SiHCl on the Si-terminated (10-12) surface of NbSi2 | optB88-vdW//rev-vdW-DF2 (remark: the same calculation in rev-vdW-DF2 missed its lab check) | E_form (ref. SiH4(g), HCl(g), H2(g)) -1.56 eV
the Σ13 (510)[001] symmetric tilt grain boundary in diamond-cubic Si | DFT-r2SCAN (remark: from thin grains and few k-points, so it can be tenths of an eV off; a lower structure may exist) | computed forbidden gap 1.07 eV
interstitial O at the asymmetric 86° grain boundary (8 -9 1 5)/(4 -3 -1 -15) in hcp Ru, site ranked 2 of 143 from the most stable by a learned potential, 0.97 solute atoms per nm² | DFT-r2SCAN (remark: not checked against measurements) | impurity segregation energy from the most stable site in the ruthenium bulk (negative if the impurity is bound) -2.11 eV
uncharged aqueous species [Cu(C3H3O4)(H2O)2], distorted T-shaped, singlet, ligand bound by 1 carboxyl O, protonated at carboxyl O; ligand, in any protonation state: malonate | ωB97M-V/SMD//B3LYP-D4 with no outer waters | Cu–O(carboxy) WBI 0.22 | lowest Cu–O(H2O) WBI 0.06 | max. WBI(Cu–OH2) 0.17
Sn-substitutional Zn in freestanding ML SnO | r2SCAN+rVV10 with spin–orbit coupling (remark: such values missed their lab check) | acceptor ionization energy (0/-) 2.88 eV | charge-state transition level (0/-) under the CBM 0.53 eV | ε(0/-1) − E_vac -2.98 eV
polar Pca2₁ phase of Hf0.5Zr0.5O2 with 3.12 cat.% Ge, stress-free, one quasi-random Zr16Hf15GeO64 cell, lowest unconstrained path found for polarization reversal in 32 formula units | DFT-r2SCAN (remark: not checked against measurements) | ferroelectric switching barrier 31.3 meV per formula unit
gaseous NbClF4 | ωB97X-D3(BJ) | total dipole moment 0.76 D
polar dissociation of an isolated BH3(CO) molecule to BH2(CO)⁺ and H⁻ by electron impact | r2SCAN-D4//ωB97X-D3(BJ) (remark: not checked against measurements) | thermodynamic threshold energy at 0 K 11.46 eV
amorphous HfO2 film surface carrying 6.7 fluorine atoms per nm², ligand transfer F* + AlCl2(CH3) → Cl* + AlFCl(CH3), which hands Cl to a top Hf atom (originally bonded to 5 F and 1 O), 1.19 nm² cell | transition-state theory on RPBE//r2SCAN+rVV10 (remark: r2SCAN+rVV10 missed its lab check on barriers; a higher saddle may lie on the way; one patch of a glass that a learned potential made; the products lie above the transition state; the surface is metastable, as it has a lower form; this method's largest rise lies between other states) | lg(k/s⁻¹) at 150 °C, reactant already adsorbed 8.1 | lg(k/s⁻¹) at 250 °C, reactant already adsorbed 8.9 | lg(k/s⁻¹) at 350 °C, reactant already adsorbed 9.5
Zr5Sn3 (P63/mcm), r2SCAN structure | r2SCAN + Boltzmann transport with a constant mean free path (remark: this method missed its lab check; a component's sign depends on the scattering that is assumed) | low-field Hall coefficient R0 for H ∥ a at T = 295 K -1.14 ×10⁻¹⁰ m³/C | low-field ordinary RH (295 K, H ∥ c) 10.8 ×10⁻¹⁰ m³/C | 295 K ordinary Hall coeff. (low field, avg. over directions, − for electrons, + for holes) 2.85 ×10⁻¹⁰ m³/C
clean Si0.5Ge0.5(001)-2×1, strained to the lattice of Si (−2.0%), reaction AsH3(g) → AsH2* + H* (dissociative adsorption) at the two atoms of one dimer (bare Si and bare Si), 2.36 nm² cell | transition-state theory on RPBE//r2SCAN+rVV10 (remark: r2SCAN+rVV10 missed its lab check on barriers; one random arrangement of the alloy) | common logarithm of the rate constant in s⁻¹ for the adsorbed reactant to cross the barrier at 800 °C 9.6 | common logarithm of the rate constant in s⁻¹ for the adsorbed reactant to cross the barrier at 1000 °C 10.1
B20 ruthenium monosilicide, I dopant on a Si site, with the pure elements as reservoirs | DFT-HSE06 (remark: an unsure finite-size correction; not checked against measurements) | formation energy with the Fermi level at midgap 6.17 eV | energetically most favorable charge state, Fermi level halfway between VBM and CBM 2 e | E_f(q = +3, EF = E_VBM) 5.14 eV | E_f(q = +2, EF = E_VBM) 5.42 eV | E_f(q = +1, EF = E_VBM) 5.82 eV
low quartz (silica), N–As defect pair (N(O)–As(Si)), in its lowest form at each charge | DD-r2SCAN (remark: not checked against measurements) | algebraically smallest eigenvalue of Pij, the elastic dipole tensor, in the 0 charge state (positive if the crystal expands) -2.0 eV | intermediate eigenvalue of the elastic dipole tensor in charge state 0 (positive for lattice expansion) -0.7 eV | P1 in the 0 charge state (elastic dipole principal values ordered P1 ≥ P2 ≥ P3, positive for dilatation of the crystal) 2.6 eV
the gas-phase dissociation SnMeBr → SnMe + Br | CCSD(T)//ωB97X-D3(BJ) (remark: not checked against measurements) | BDE at 0 K 3.41 eV
amorphous SiOCN with 11 at.% H (Si40O40N18C10H14 model), reaction Si-N + HF → Si-F + H-N of one molecule with one Si-N bond, at one 1.72 Å bond picked as typical, with the attacked Si bonded to 2 O and 2 N, and the leaving N to 3 Si at angles of 118° and 118° to the bond, at the transition state | r2SCAN+rVV10 (remark: the glass is a bond-switching model; other bonds change too; the highest of 2 saddles; the attacked bond doesn't fully break) | net charge on the attacked Si by Bader partitioning 3.20 e | AIM charge on the departing nitrogen atom -2.06 e | Bader charge of the molecule-derived F -0.85 e | transferred-H Bader charge 0.47 e
gas-phase dissociative ionization e⁻ + SiH2(tBu) → SiH(tBu)⁺ + H + 2 e⁻ | PBE0-D3(BJ)//ωB97X-D3(BJ) (remark: not checked against measurements) | thermodynamic threshold energy at 0 K 10.51 eV
indium gallium zinc oxide (R3m, no. 160), K dopant on an In site, with the pure elements as reservoirs | r2SCAN with HSE06 band edges (remark: not checked against measurements) | formation energy with the Fermi level at midgap 4.71 eV | energetically most favorable charge state, Fermi level halfway between VBM and CBM -2 e
electron-induced dipolar dissociation (DD) of an isolated BN molecule into N⁺ and B⁻, parent molecule: boron mononitride | ωB97M-V//ωB97X-D3(BJ) (remark: not checked against measurements) | thermodynamic threshold energy at 0 K 18.77 eV
CH2CHCH* → CH2CHC* + H* on Ir(111) | optB88-vdW//rev-vdW-DF2 (remark: the same calculation in rev-vdW-DF2 missed its lab check) | transition-state energy relative to the adsorbed reactant 0.38 eV
missing O atom near the interface of a SiO2 film on GaN(1-100), 5.4 Å into the amorphous SiO2 from interface 2, at a site bonded to 2 Si | HISS (remark: one site in one model; shallow levels aren't counted) | preferred charge state in the p-type limit (Fermi level at the GaN VBM) 2 e | q(EF = E_CBM), GaN 0.00 e
CHNH* → CNH* + H* on Mo(110) | rev-vdW-DF2 | C–H distance in the transition state, breaking bond 1.43 Å | absolute value of the transition-state imaginary frequency, frozen slab 882 cm⁻¹ | Bader charge on the adsorbate in the transition state (net) -1.09 e | ZPVE correction to the forward barrier height -0.16 eV
reaction between surface-bound TaNCl3 and one hydrogen adatom to give TaNCl2 and HCl, both adsorbed, on the N-terminated (10-11) face of epsilon-phase TaN | rev-vdW-DF2 (remark: this method missed its lab check; probably too high; only an estimate, as no saddle converged; a reactant or product has no intact minimum) | barrier height from the separately adsorbed reactants 3.07 eV
nickel monoaluminide (Pm-3m, no. 221), freestanding nanowire (growth direction [111], diameter 0.42 nm), 6 atoms per repeat, as Al3Ni3 | RPBE on rescaled r2SCAN geometries (remark: this method missed its lab check on elements' work functions) | work function 4.07 eV
tetragonal BaTiO3 (P4mm), Ga on Ba's site, with the pure elements as reservoirs | rev-vdW-DF2 with HSE06 band edges (remark: the perfect host is probably unstable at 0 K; not checked against measurements) | formation energy with the Fermi level at midgap 4.42 eV | energetically most favorable charge state, Fermi level halfway between VBM and CBM 1 e